compound & case & functional & remark & interlayer spacing between the facing atomic planes [Å] & electrostatic potential step (vacuum above minus below) [mV] & interlayer shear mode of rigid layers [cm-1] & interlayer breathing mode of rigid layers [cm-1] & electron transfer from the lower layer to the upper [×10¹² cm⁻²] \\
\hline
SnSSe stacked AbC AcB on a SnSe2 layer, its S side down and Se side up (S-Sn-Se) & sites lettered from the bottom, anions in capitals, strained to a common lattice & r²SCAN+rVV10 & not checked against measurements & 3.077 & 250.2 & 16.3 & 27.8 & 1.66 \\